r2SCAN+rVV10 gives Rb₂TiI₂Cl₄ (I4/mmm) a cell volume per atom of 31.6 Å³ per atom.
r2SCAN+rVV10 gives Cs₂PCl₆ (Fm3̄m) an E_above_hull of 0.0 meV atom⁻¹, a cohesive energy of the solid of 2.97 eV per atom and a mass density of 3.30 g cm⁻³.
DFT (r2SCAN) predicts that PuB₂ (P6/mmm) has a distance between nearest boron atoms of 1.84 Å and a minimum plutonium–boron bond distance d_min of 2.73 Å.
DFT (r2SCAN) gives Sr₂Pt₃ (Immm) an imaginary part of the dielectric constant due to interband transitions at 3 eV of 9.4 and an imaginary part of the dielectric constant due to interband transitions at 5 eV of 7.6.
hybrid DFT (HSE06) predicts that K₂SrNb₆Cl₁₈ (R3̄) has a calculated Eg (direct) of 1.56 eV and a calculated band gap in the presence of spin-orbit coupling of 1.55 eV.
r2SCAN+rVV10 shifted to the HSE06 gap gives BiCmTe₃ (R3m) a n(E ⊥ c) at 589 nm of 4.88 and a n (E ∥ c, λ = 589 nm) of 4.73.
DFT (r2SCAN) predicts that Y₂Sc₃PuS₆ (C2/m) has a magnetization of 0.27 T and a P(EF) of -8 %.
DFT (r2SCAN) gives CaNbVO₆ (P3̄1c) a number of 4d electrons per niobium atom in filled states of 2.5, a normalized first moment of the occupied Nb 4d projected density of states about the VBM of -3.51 eV, a number of 3d electrons per vanadium atom in filled states of 2.8, a normalized first moment of the occupied V 3d projected density of states about the VBM of -3.46 eV, a number of 2p electrons per oxygen atom in filled states of 4.9 and a normalized first moment of the occupied O 2p projected density of states about the VBM of -1.99 eV.
r2SCAN+U predicts that Li2FeO3 (C2/m) has a minimum iron–oxygen bond distance d_min of 1.82 Å and a minimum lithium–oxygen bond distance d_min of 2.00 Å.
DFT (r2SCAN) gives Ti₄Nb₄Rh (I4/mmm) a cell volume per atom of 16.8 Å³ per atom.
DFT (r2SCAN) predicts that Sc₄AgP (F4̄3m) has a number of 3d electrons per scandium atom in filled states of 1.9, a scandium 3d band centre (filled states only, Fermi level at zero) of -1.55 eV, a number of 4d electrons per silver atom in filled states of 9.7, a silver 4d band centre (filled states only, Fermi level at zero) of -5.17 eV, a number of 3p electrons per phosphorus atom in filled states of 4.1 and a phosphorus 3p band centre (filled states only, Fermi level at zero) of -3.86 eV.
DFT (r2SCAN) predicts that GdP (Fm3̄m) has an opaque-surface solar absorptance α_sol of 63 %, a VLT (10 nm film) of 42 % and an avg. Im ε_inter for λ from 800 to 2500 nm of 9.0.